{"compound": "rhombohedral CuPtF6", "space_group": "R-3, No. 148", "system": "Rh atom occupying a Pt lattice site (Rh_Pt), 1 in 4", "method": "WC", "remark": "doubtful: it includes the strain energy of another functional's geometry", "ΔE_sub [eV]": -1.04}
{"compound": "tetragonal Mg2Ag2In", "space_group": "P4/mbm, No. 127", "system": "Sn atom occupying an In lattice site (Sn_In), 1 in 6", "method": "HSE", "remark": "doubtful: it includes the strain energy of another functional's geometry", "ΔE_sub [eV]": 0.20}
{"compound": "TiSi2-type RuAl2", "system": "Ti atom occupying a Ru lattice site (Ti_Ru), 1 in 8", "method": "GGA-PBEsol", "remark": "doubtful: the cell isn't fully relaxed", "ΔE_sub [eV]": 2.61}
{"compound": "monoclinic HfSn3S7Se", "space_group": "Cm, No. 8", "system": "Sb atom occupying a S lattice site (Sb_S) (site 5 of 7), 1 in 14", "method": "BEEF-vdW", "remark": "doubtful: it includes the strain energy of another functional's geometry", "ΔE_sub [eV]": 1.76}
{"compound": "tetragonal Ta4GaP", "space_group": "P4/mcc, No. 124", "system": "Pb atom occupying a Ga lattice site (Pb_Ga), 1 in 4", "method": "SOGGA", "remark": "doubtful: it includes the strain energy of another functional's geometry", "ΔE_sub [eV]": 3.13}
{"compound": "hexagonal Ca5Sb3", "space_group": "P63/mcm, No. 193", "system": "In atom occupying a Sb lattice site (In_Sb), 1 in 12", "method": "GGA-PBEsol", "ΔE_sub [eV]": 1.71}
{"compound": "Cr2AlC MAX phase", "space_group": "P63/mmc", "system": "Ta substituting for Cr, 1 in 16", "method": "DFT-LDA", "remark": "doubtful: it includes the strain energy of another functional's geometry", "ΔE_sub [eV]": 0.60}
{"compound": "cubic TaRuCoAl", "space_group": "F-43m, No. 216", "system": "Ir atom occupying a Co lattice site (Ir_Co), 1 in 8", "method": "HSE", "ΔE_sub [eV]": -1.38}
{"compound": "rhombohedral CdHg3ZnTe5", "space_group": "R3m, No. 160", "system": "Se atom occupying a Te lattice site (Se_Te) (site 4 of 5), 1 in 20", "method": "r²SCAN", "ΔE_sub [eV]": -0.10}
{"compound": "tetragonal CuInTe2", "space_group": "I-42d, No. 122", "system": "Ga atom occupying an In lattice site (Ga_In), 1 in 8", "method": "DFT-LDA", "remark": "doubtful: it includes the strain energy of another functional's geometry", "ΔE_sub [eV]": -0.02}
{"compound": "tetragonal Mo3B2", "space_group": "P4/mbm, No. 127", "system": "Sc atom occupying a Mo lattice site (Sc_Mo) (6-fold site), 1 in 18", "method": "HSE", "ΔE_sub [eV]": -0.76}
{"compound": "InAlAsSb", "space_group": "R3m", "system": "Ga substituting for Al, 1 in 7", "method": "WC", "remark": "doubtful: it includes the strain energy of another functional's geometry", "ΔE_sub [eV]": 0.13}